When an O atom (neighbours Ga at 1.86 Å (which has 3 O), Ga at 1.87 Å (4 O), Ga at 2.18 Å (4 O); 2.77 Å from the defect) at an O vacancy with one H 2.4 Å away (charge -1; as H on metal; the missing O was bonded to 2 Ga and 1 Zn; the metals nearest to the vacant site are Ga at 1.5 Å, Zn at 1.7 Å, Ga at 2.1 Å, Ga at 2.6 Å and Ga at 2.9 Å) in amorphous Ga-Zn oxide (Ga:Zn = 5:1) is calculated with LAK on r²SCAN geometries (remark: such values missed their lab check; a learned potential made the glass; metals trap two of the electrons), the ¹⁷O NMR quadrupolar coupling parameter C_Q is 5.13 MHz and the quadrupolar asymmetry parameter ηQ is 0.81.